Simulation summary

rupture of the silicon–oxygen bond of the low-k organosilicate model compound Si(CH3)(OH)2-OSiH3 by H3PO4 in an aqueous medium, extra explicit waters: 2, etchant: 1 M, mechanism: associative, path: alternative to the lowest found by r2SCAN-D4/SMD//B3LYP-D4 (remark: this method missed its lab check) → ΔG‡(25 °C, largest rise from reactants or any earlier minimum) 73.4 kJ/mol
aqueous MoO2(OH)-OMoO2OH + HF reaction (Mo–O cleavage, MoO3 cluster model), 2 additional explicit water molecules, 1 M etchant, pathway in which the metal first binds the incoming group by LC-ωPBE-D3(BJ)/SMD//B3LYP-D4 (remark: this method missed its lab check; the metal has fewer neighbors than in many solids, so may react far more easily than its film; the metal may hold too few waters; ωB97M-V's barriers on metals are below measured ones; forms with a further bridge, which can be much lower, were left out) → ΔG‡(25 °C, largest rise from reactants or any earlier minimum) 46.3 kJ/mol, log10(k_Eyring/s⁻¹) per bond at 25 °C with 1 mol/L etchant 4.7
cleavage of the Si–O bond in Si(CH3)(OH)2-OSiH3, a molecular model of low-k organosilicate glass, by the F⁻ ion in water, 1 M etchant, 6 more waters treated explicitly, associative channel by ωB97M-V/C-PCM//B3LYP-D4 (remark: this method missed its lab check) → ΔG‡(25 °C, largest rise from reactants or any earlier minimum) 54.7 kJ/mol, log10(k_Eyring/s⁻¹) per bond at 25 °C with 1 mol/L etchant 3.2
Si(OH)-CH2 at a corner of Si4(CH2)6 (other corners bearing H, cluster model of SiC) + OH⁻ in water, Si-C bond cleavage, 1 M etchant, 3 more waters treated explicitly, associative channel by r2SCAN-D4/SMD//B3LYP-D4 (remark: this method missed its lab check) → ΔG‡(25 °C, largest rise from reactants or any earlier minimum) 130.0 kJ/mol, log10(k_Eyring/s⁻¹) per bond at 25 °C with 1 mol/L etchant -10.0
aqueous cleavage of the Si-C bond of SiF3-C≡CH (a cluster model of a low-k film, as made or after a plasma) by OH⁻, 1 M etchant, 3 more waters treated explicitly, associative channel by r2SCAN-D4/SMD//B3LYP-D4 (remark: this method missed its lab check) → ΔG‡(25 °C, largest rise from reactants or any earlier minimum) 79.1 kJ/mol, log10(k_Eyring/s⁻¹) per bond at 25 °C with 1 mol/L etchant -1.1
the aqueous cleavage of the Si-O bond of SiF2-O in the ring SiF2O(SiH2O) (a cluster model of strained SiO2) by F⁻, 3 further explicit waters, etchant at 1 mol/L, associative path by r2SCAN-D4/SMD//B3LYP-D4 (remark: this method missed its lab check; rough, as its top isn't a saddle) → ΔG‡(25 °C, largest rise from reactants or any earlier minimum) 30.4 kJ/mol, log10(k_Eyring/s⁻¹) per bond at 25 °C with 1 mol/L etchant 7.5
SiH2(GeH3)-GeH3 + H2O2 reaction in water (Si–Ge bond oxidation, cluster model of SiGe), with 1 more explicit water and 1 M etchant, oxidation in one step by DLPNO-CCSD(T)/CBS//B3LYP-D4 plus ωB97M-V/SMD solvation (remark: this method missed its lab check; ωB97M-V's barriers for Ge and SiGe are far above those from measured etch rates) → ΔG‡(25 °C, largest rise from reactants or any earlier minimum) 151.1 kJ/mol, log10(k_Eyring/s⁻¹) per bond at 25 °C with 1 mol/L etchant -13.7
the aqueous cleavage of the Si-Ge bond of Si(OH)F2-GeH3 (a cluster model of SiGe) by F⁻, 3 further explicit waters, etchant at 1 mol/L, associative path by DLPNO-CCSD(T)/CBS//B3LYP-D4 plus ωB97M-V/SMD solvation (remark: this method missed its lab check; ωB97M-V's barriers for Ge and SiGe are far above those from measured etch rates) → ΔG‡(25 °C, largest rise from reactants or any earlier minimum) 47.2 kJ/mol, log10(k_Eyring/s⁻¹) per bond at 25 °C with 1 mol/L etchant 4.5
the aqueous cleavage of the In-O bond of In(OH)2(H2O)-OIn(OH)2(H2O) (a cluster model of In2O3) by acetic acid, 3 further explicit waters, etchant at 1 mol/L, a path on which the metal first binds the new group by LC-ωPBE-D3(BJ)/SMD//B3LYP-D4 (remark: this method missed its lab check; the metal has fewer neighbors than in many solids, so may react far more easily than its film; the metal may hold too few waters; ωB97M-V's barriers on metals are below measured ones; forms with a further bridge, which can be much lower, were left out) → ΔG‡(25 °C, largest rise from reactants or any earlier minimum) 39.5 kJ/mol, log10(k_Eyring/s⁻¹) per bond at 25 °C with 1 mol/L etchant 5.9
aqueous Ge(OH)3-OGe(OH)3 + H3PO4 reaction (Ge–O cleavage, GeO2 cluster model), 1 more explicit water molecule(s), etchant 1 M, non-lowest associative channel by ωB97M-V/SMD//B3LYP-D4 (remark: this method missed its lab check) → ΔG‡(25 °C, largest rise from reactants or any earlier minimum) 41.5 kJ/mol
aqueous-phase hydrolysis of the Si-O linkage by H3O⁺ in the Si(OH)3-OSi(OH)2F cluster representing SiO2, 1 M etchant, 3 more waters treated explicitly, associative channel by LC-ωPBE-D3(BJ)/SMD//B3LYP-D4 (remark: this method missed its lab check; a structure keeps a stray imaginary mode; probably too high, as the hydronium must stay beside the bond) → ΔG‡(25 °C, largest rise from reactants or any earlier minimum) 89.9 kJ/mol, log10(k_Eyring/s⁻¹) per bond at 25 °C with 1 mol/L etchant -3.0
Si–Ge bond oxidation by peracetic acid in water (Si(GeH3)(OH)F–GeH3 cluster model of SiGe), explicit solvation by 3 extra H2O, etchant conc. 1 M, nonconcerted oxidation, alternate mechanism to the lowest found by r2SCAN-D4/SMD//B3LYP-D4 (remark: this method missed its lab check; ωB97M-V's barriers for Ge and SiGe are far above those from measured etch rates) → ΔG‡(25 °C, largest rise from reactants or any earlier minimum) 35.2 kJ/mol